- silicon vacancy (V_Si) in the vicinity of the Si(110)-SiO2 interface, 8.6 Å into the Si from interface 1, Si coordination 4: HSE06 (remark: one site in one model; this method missed its lab check) Et − Ev (0/-1), a-SiO2 4.31 eV, E_CBM(a-SiO2) − ε(0/-1) 3.16 eV, (-1/-2) charge transition level above the Si VBM 0.91 eV, distance of the (-1/-2) trap level below EC of Si 0.21 eV, Et − Ev (-1/-2), a-SiO2 4.47 eV, E_CBM(a-SiO2) − ε(-1/-2) 3.00 eV
- interstitial-type O defect near the boundary of a SiO2 layer on Si3N4, on the a-Si3N4 side, 2.9 Å from interface 1, bonds to Si: 2 at charge +1, 2 at charge -2: HSE06 (remark: one site in one model; a metastable level; includes a wider rearrangement of the stack; not converged with the cell's size; this method missed its lab check) Et − Ev (-1/-2), a-SiO2 5.26 eV, E_CBM(a-SiO2) − ε(-1/-2) 2.22 eV
- near-interface V_O, SiO2 on Si-strained Si0.75Ge0.25(001), a-SiO2 side, 0.7 Å from interface 2, site with 2 Si nearest neighbors: HSE06 (remark: one site in one model; one charge is only metastable; this method missed its lab check) Et − Ev (+2/0), a-SiO2 3.35 eV, E_CBM(a-SiO2) − ε(+2/0) 4.12 eV, thermodynamic charge-state transition energy (+1/0) from the valence band top of Si0.75Ge0.25 -1.74 eV, thermodynamic transition level (+1/0), energy below the conduction band edge of Si0.75Ge0.25 2.66 eV, Et − Ev (+1/0), a-SiO2 2.60 eV, E_CBM(a-SiO2) − ε(+1/0) 4.87 eV